First-principles data

Calculations on the reaction Ru(C6H6)(chd)* → Ru(C6H6)* + chd* on Ru(0001) precovered with 1.3 chd per nm² (1.59 nm² cell, chd: 1,3-cyclohexadiene) with harmonic transition-state theory on r2SCAN+rVV10//rev-vdW-DF2 (remark: the same calculation in rev-vdW-DF2 missed its lab check on clean surfaces' barriers; the search may have missed a lower arrangement of the layer; only an estimate, as no saddle converged; may be too fast, as any rise to the separated fragments isn't counted) yield a log10(kf/s⁻¹) at 200 °C of -24.6, a log10(kf/s⁻¹) at 300 °C of -17.8, a log10(kf/s⁻¹) at 400 °C of -13.0 and a log₁₀ of the reaction probability per gas-surface collision at 300 °C, without blocking by the layer of -22.1.
With harmonic transition-state theory on r2SCAN+rVV10//rev-vdW-DF2, we obtain for MoO(CH3)Cl2(a) → Mo(CH3)Cl2(a) + O(a) on the Mo(110) facet (remark: the same calculation in rev-vdW-DF2 missed its lab check on barriers; a bond is so stretched that an adsorbate may be little more than its pieces; an earlier saddle may be higher; further bonds break past the saddle) a log10(kf/s⁻¹) at 200 °C of 12.9, a log10(kf/s⁻¹) at 300 °C of 12.9 and a log10(kf/s⁻¹) at 400 °C of 13.0.
With harmonic transition-state theory on RPBE//rev-vdW-DF2, we obtain for the reaction CNC(CH3)NC* → CNC(CH2)NC* + H* on Rh(111) precovered with 9.9 O per nm² (1.01 nm² cell) (remark: the layer rearranges into a higher form than its reference, and a lower one may exist; the search may have missed a lower arrangement of the layer) a log10(kf/s⁻¹) at 200 °C of -15.1, a log10(kf/s⁻¹) at 300 °C of -10.4, a log10(kf/s⁻¹) at 400 °C of -7.1 and a log10 kb (s⁻¹ per site, unit coverages) at 300 °C of -0.5.
With harmonic transition-state theory on r2SCAN+rVV10//rev-vdW-DF2, we obtain for loss of one H atom from adsorbed H2O to the surface, forming OH* and H*, on Si-terminated Mo5Si3(110) (remark: the same calculation in rev-vdW-DF2 missed its lab check on barriers) a log10(kf/s⁻¹) at 200 °C of 7.1, a log10(kf/s⁻¹) at 300 °C of 7.9, a log10(kf/s⁻¹) at 400 °C of 8.5, a log10 kb (s⁻¹ per site, unit coverages) at 300 °C of -1.7 and a common logarithm of the reaction probability per molecule striking the surface from the gas at 300 °C of -3.0.
With harmonic transition-state theory on rev-vdW-DF2, we obtain for PO* → O* + P* on Al/Ni-terminated NiAl(110) (remark: this method missed its lab check on barriers) a log10(kf/s⁻¹) at 200 °C of 10.9, a log10(kf/s⁻¹) at 300 °C of 11.2, a log10(kf/s⁻¹) at 400 °C of 11.4 and a log10 kb (s⁻¹ per site, unit coverages) at 300 °C of 4.2.
With harmonic transition-state theory on rev-vdW-DF2, we obtain for the reaction TiBr4* → TiBr3* + Br* on Si/Ti-terminated C54-TiSi2(131) (axes a < b < c) (remark: this method missed its lab check on barriers; it probably has a faster way to split) a log10(kf/s⁻¹) at 200 °C of 9.7, a log10(kf/s⁻¹) at 300 °C of 10.2, a log10(kf/s⁻¹) at 400 °C of 10.6, a log10 kb (s⁻¹ per site, unit coverages) at 300 °C of 2.3 and a common logarithm of the reaction probability per molecule striking the surface from the gas at 300 °C of 0.0.
Calculations on the reaction Si2Cl6* → SiCl2SiCl3* + Cl* on Si-terminated tetragonal MoSi2(112) with harmonic transition-state theory on rev-vdW-DF2 (remark: this method missed its lab check on barriers; the saddle is mainly another motion than the bond's breaking) yield a log10(kf/s⁻¹) at 200 °C of 8.9, a log10(kf/s⁻¹) at 300 °C of 9.5, a log10(kf/s⁻¹) at 400 °C of 9.9, a log10 kb (s⁻¹ per site, unit coverages) at 300 °C of -4.1 and a common logarithm of the reaction probability per molecule striking the surface from the gas at 300 °C of -2.8.
With harmonic transition-state theory on r2SCAN+rVV10//rev-vdW-DF2, we obtain for the reaction Ir(cod)* + O* → Ir(cyclo[CCH2CH2CHCHCH2CH2CH])* + OH* on Ir(211) (cod: 1,5-cyclooctadiene) (remark: the same calculation in rev-vdW-DF2 missed its lab check on barriers) a log10 k_fwd (s⁻¹ per site, unit coverages) at 200 °C of 1.0, a log10 k_fwd (s⁻¹ per site, unit coverages) at 300 °C of 3.1, a log10 k_fwd (s⁻¹ per site, unit coverages) at 400 °C of 4.5 and a log10 kb (s⁻¹ per site, unit coverages) at 300 °C of -0.4.
With harmonic transition-state theory on r2SCAN+rVV10//rev-vdW-DF2, we obtain for the reaction NH3* + I* → NH2* + HI* on Si-terminated IrSi(011) (axes b < a < c) (remark: the same calculation in rev-vdW-DF2 missed its lab check on barriers) a log10 k_fwd (s⁻¹ per site, unit coverages) at 200 °C of -3.2, a log10 k_fwd (s⁻¹ per site, unit coverages) at 300 °C of -0.3, a log10 k_fwd (s⁻¹ per site, unit coverages) at 400 °C of 1.8 and a log10 kb (s⁻¹ per site, unit coverages) at 300 °C of 10.9.
Calculations on Co(CH2CHCH2)* + H* → Co* + CH3CHCH2* over the Al/Co-terminated CoAl (110) surface with harmonic transition-state theory on r2SCAN+rVV10//rev-vdW-DF2 (remark: the same calculation in rev-vdW-DF2 missed its lab check on barriers; the energy of spin polarization is rev-vdW-DF2's; the program warned about an electronic state; may be too high, as its change with spin is borrowed; the slab's lower magnetic state isn't used) yield a log10 k_fwd (s⁻¹ per site, unit coverages) at 200 °C of -3.6, a log10 k_fwd (s⁻¹ per site, unit coverages) at 300 °C of -0.8, a log10 k_fwd (s⁻¹ per site, unit coverages) at 400 °C of 1.1 and a log10 kb (s⁻¹ per site, unit coverages) at 300 °C of 3.9.
Calculations on the reaction Ni(iPr-amd)* → Ni* + iPr-amd* on Ni/Si-terminated NiSi(111) (iPr-amd: N,N'-diisopropylacetamidinate) with harmonic transition-state theory on rev-vdW-DF2 (remark: this method missed its lab check on barriers; DFT didn't follow the whole path) yield a log10(kf/s⁻¹) at 200 °C of 0.0, a log10(kf/s⁻¹) at 300 °C of 2.2, a log10(kf/s⁻¹) at 400 °C of 3.8 and a log10 kb (s⁻¹ per site, unit coverages) at 300 °C of 2.3.